First-principles data

1. magnesium antimonide in P3̄m1, temperature: 300: derived from AMSET without the carriers' screening of phonons (r2SCAN's bands fitted to HSE06's, with spin-orbit coupling), and from the phonons' Boltzmann equation (r2SCAN) maximum p-type thermoelectric figure of merit at 900 K (κ_L scaled from 300 K) 0.7
2. Cu₂SiTe₃ in Cmc2₁, temperature: 300: derived from AMSET without the carriers' screening of phonons (r2SCAN's bands fitted to HSE06's, with spin-orbit coupling), and from the phonons' Boltzmann equation (r2SCAN) maximum p-type thermoelectric figure of merit at 900 K (κ_L scaled from 300 K) 1.17